Calculated properties

* LaAuSn (F-43m): DFT (r2SCAN) Voigt–Reuss–Hill shear modulus 30.49 GPa, Hill-averaged Young's modulus 80.61 GPa, single-crystal elastic constant C11 127.9 GPa, single-crystal elastic constant C12 49.14 GPa, single-crystal elastic constant C44 25.69 GPa